Computed values

OH-terminated amorphous SiO2 (4.1 OH nm⁻²), tetrakis(dimethylamido)hafnium adsorbed on a full inhibitor layer of butyltrihydroxysilane (bound by Si(nBu)(OH)3 + H* → SiC4H11O2* + H2O; 2.8 per nm²), less one molecule per cell,, A = 1.45 nm² per cell by transition-state theory on HSE06-D3(BJ)//r²SCAN+rVV10 (remark: not checked against measurements; a better pose may have been missed; one patch of a glass that a learned potential made; the slab has a lower form; with estimated vibrations) → log10 of the rate constant of molecular desorption in s⁻¹ (150 °C) 11.4